Computed values

crystal	symmetry	system	theory	remark	result
Sr2Cr2OS2F2	I4/mmm	at 12 GPa	PBEsol+DMFT	-	largest local d moment surviving at long times in the paramagnet 3.770 μ_B; max. d-shell μ_inst 3.853 μ_B
W2AlNi	Pmm2	on the lattice of W2IrNi	PBEsol+DMFT	-	largest local d moment surviving at long times in the paramagnet 0.149 μ_B; max. d-shell μ_inst 1.046 μ_B; mass enhancement m*/m 1.194
orthorhombic Ba2Mn4Pb3Ge	Amm2	-	PBEsol+DMFT	not the ground state	largest local d moment surviving at long times in the paramagnet 3.553 μ_B; max. d-shell μ_inst 3.685 μ_B
tetragonal Ti2Rh4Ni2B	I4/mmm	-	PBEsol+DMFT	-	largest local d moment surviving at long times in the paramagnet 0.133 μ_B; max. d-shell μ_inst 1.554 μ_B; mass enhancement m*/m 1.343